DFT results

Task: estimate the MS0 result for substitutional Ge on the Si site (GeSi) in Pt2 Si1 Y1 (Pnma, no. 62) (1-in-8 replacement) (remark: doubtful: it includes the strain energy of another functional's geometry).
Answer: energy of substitution 0.18 eV